[r2SCAN+U+rVV10] MoO3 (molybdic oxide) [P2_1/c, No. 14]: crystallographic density D_x = 4.74 g/cm³; vs expt.: MoO3 (orthorhombic, Pnma): density = 4.692 g/cm³
[DFT-r2SCAN] CsRhGeSe2S2 [R3]: crystallographic density D_x = 4.25 g/cm³, E_hull (compound itself excluded from the hull) = 43 meV per atom, E_coh = 3.73 eV/atom